DFT results

| compound | space group | case | functional | remark | work function φ [eV] |
|---|---|---|---|---|---|
| tetragonal Mg4ZnGa intermetallic | P4/mmm | (110)-oriented surface, 6.9 Å film | GGA-PBEsol | - | 3.9 |
| orthorhombic SrCuSn2 intermetallic | Cmcm | (001)-oriented surface, 6.8 Å film | HSEsol | - | 4.2 |
| MgYPdAu | - | (110) film, about 12 Å thick, with Ag for the outermost Au | rev-vdW-DF2 | - | 3.6 |
| tetragonal AuAg2SiSe4 | I-42m | (100)-oriented surface, 8.7 Å film | HSE | - | 6.3 |
| Ti3NbFe2 | P4/mmm | (110) surface, 8.3 Å film | MGGAC | - | 4.4 |
| tetragonal PdSn4 intermetallic | P4/nbm | (101)-oriented surface, 8.5 Å film | GGA-PBEsol | - | 4.2 |
| La2SbO2 | I4/mmm | (101) surface, 11.5 Å film | r²SCAN | doubtful | 1.9 |
| tetragonal MoPt4 intermetallic | I4/m | (100)-oriented surface, 9.3 Å film | r2SCAN+SOC | - | 5.3 |